{"formula": "orthorhombic yttrium orthoaluminate", "xc": "GGA-PBE", "remark": "of the electrons alone, at long wavelengths", "index of refraction (n)": 2.03, "n_max − n_min": 0.0360, "measured": "refractive index = 1.95 (298 K, Ce-activated), size of the birefringence = 0.017 (single crystal, at 589 nm)"}
{"formula": "2H-SnS2", "sg": "P-3m1", "xc": "PBE+D3", "remark": "of the electrons alone, at long wavelengths", "index of refraction (n)": 2.85, "n_max − n_min": 0.360, "measured": "refractive index = 2.85 (at 589 nm, middle principal value), size of the birefringence = 0.69 (CdI2 type, single crystal, at 690 nm)"}
{"formula": "rocksalt rubidium fluoride", "sg": "Fm-3m", "case": "r²SCAN-relaxed geometry", "xc": "r²SCAN with independent particles and r²SCAN's gap, at 589 nm", "index of refraction (n)": 1.47, "n_max − n_min": 0.000, "measured": "refractive index = 1.388 (at 2000 nm)"}
{"formula": "X2-YSO", "case": "r²SCAN-relaxed geometry", "xc": "HSE", "remark": "on the structure from r²SCAN, of the electrons alone, at long wavelengths", "index of refraction (n)": 1.78, "n_max − n_min": 0.0233, "measured": "refractive index = 1.8 (at 420 nm, at emission peak wavelength)"}